Simulation summary

KAlGe3O8 (Cm) by r²SCAN → energy offset between the first and second valence bands 0.27 eV
C<sub>8</sub>H<sub>10</sub>Br<sub>2</sub>Cl<sub>4</sub>N<sub>6</sub>O<sub>2</sub>Pd (P-1, #2) by r2SCAN+rVV10 → energy offset between the first and second valence bands 0.00 eV
Ba<sub>2</sub>SnS<sub>4</sub> (Pna2<sub>1</sub>, #33) by r2SCAN+rVV10 → energy offset between the first and second valence bands 0.00 eV
Sr2CuAgP2 (P-6m2) by r²SCAN → energy offset between the first and second valence bands 0.00 eV
SrAlSiN3 (P21) by r²SCAN → energy offset between the first and second valence bands 0.61 eV
NiS<sub>6</sub>Br<sub>2</sub> (P-1, #2) by r2SCAN+rVV10 → energy offset between the first and second valence bands 0.18 eV
CsPaH<sub>2</sub>Br<sub>8</sub> (P-1, #2) by r2SCAN+rVV10 → energy offset between the first and second valence bands 0.01 eV
Sr<sub>2</sub>ZnBi<sub>2</sub> (Pbcm, #57) by r2SCAN+rVV10 → energy offset between the first and second valence bands 0.14 eV
Cs<sub>2</sub>BaAs<sub>2</sub>O<sub>6</sub> (C2/m, #12) by r²SCAN → energy offset between the first and second valence bands 0.66 eV
KNaTl<sub>2</sub>Cl<sub>4</sub> (P2/m, #10) by r2SCAN+rVV10 → energy offset between the first and second valence bands 0.41 eV
NaScP<sub>2</sub>O<sub>7</sub> (P2<sub>1</sub>/c, #14) by r²SCAN → energy offset between the first and second valence bands 0.00 eV
SrTiF<sub>6</sub> (R-3, #148) by r²SCAN → energy offset between the first and second valence bands 0.00 eV
Rb<sub>2</sub>NaInBr<sub>6</sub> (I4/m, #87) by r2SCAN+rVV10 → energy offset between the first and second valence bands 0.00 eV
SrAg2ZrCl8 (P-1) by r2SCAN+rVV10 → energy offset between the first and second valence bands 0.09 eV
Rb<sub>3</sub>ScAs<sub>2</sub> (Ibam, #72) by r2SCAN+rVV10 → energy offset between the first and second valence bands 0.44 eV
Pb3MgCl8 (R-3m) by r2SCAN+rVV10 → energy offset between the first and second valence bands 0.02 eV
CsHgBr (Fmmm, #69) by r2SCAN+rVV10 → energy offset between the first and second valence bands 1.55 eV
kyawthuite (BiSbO<sub>4</sub>) by r²SCAN → energy offset between the first and second valence bands 0.10 eV
Mg<sub>3</sub>Ga<sub>2</sub>Br<sub>8</sub> (C2/m, #12) by r2SCAN+rVV10 → energy offset between the first and second valence bands 0.30 eV
Ag<sub>2</sub>TeO<sub>5</sub> (Cc, #9) by r²SCAN → energy offset between the first and second valence bands 0.00 eV
MgTiO<sub>3</sub> (P-1, #2) by r²SCAN → energy offset between the first and second valence bands 0.07 eV
Cs<sub>2</sub>Po (Fm-3m, #225) by r2SCAN+rVV10 → energy offset between the first and second valence bands 0.00 eV
calcite-type InBO<sub>3</sub> by r²SCAN → energy offset between the first and second valence bands 0.19 eV
CdTe by r2SCAN+rVV10 → energy offset between the first and second valence bands 0.00 eV